First-principles data

Q: What does PBE+D3(BJ) give for β-Ge3N4 ((0001) plane strained biaxially by -0.75%)?
A: The theoretical band gap is 2.32 eV.

Q: What does DFT-PBEsol give for beta-LiAl (space group Fd-3m) (+1.5% biaxial strain in the (001) plane, other dimensions held) (remark: without LO-TO splitting)?
A: The top optical phonon is 356 cm-1.

Task: estimate the CHGNet 0.3.0 (machine-learned potential) result for ordered Cd0.5Zn0.5Sc2O4 (space group F-43m, #216) (pressurized to 20 GPa).
Answer: volume 11.5 Å³/atom

Q: What does DFT-PBEsol give for a 2D form of TiSSe (remark: doubtful)?
A: The ionization energy is 6.21 eV.